DFT results

Compound; Symmetry; Method; Layer electron affinity [eV]; Layer thickness between outermost nuclei [Å]; Layer strain when freed [%]; Layer spacing in the crystal [Å]; Shortest contact between layers [Å]
V3WSe8; Cm, No. 8; r2SCAN+rVV10; 5.48; 3.27; 0.0; 6.42; 3.70